Computed values

Calculations on the (110) facet of chalcopyrite lithium indium telluride (6.9 Å film) with PBE yield an average nearest-neighbor distance of 2.742 Å, a geometric slab thickness excluding atomic radii of 5.098 Å and a shortest interatomic contact of 2.676 Å.

Calculations on the (110) facet of Pb2SSe (P4/mmm, #123) (9.0 Å film) with PBEsol yield an electron affinity (EA) of 3.74 eV.

Calculations on TiNb2MoSi8 (C222) with PBEsol yield a DOS near EF (about ±0.4 eV) of 0.377 states/eV per atom, a Hill-averaged shear modulus GH of 125.3 GPa, an isotropic Young's modulus in the Voigt–Reuss–Hill (VRH) scheme of 305.3 GPa and a Poisson's ratio (Voigt–Reuss–Hill average) of 0.218.

With LDA, we obtain for Sn2PbCd3S6 (Pm, #6) (remark: doubtful: it includes the strain energy of another functional's geometry) a ΔH_mix relative to Pb2SnS3 (P21/m) and Cd2SnS3 (P21/m) of 22.04 meV per atom.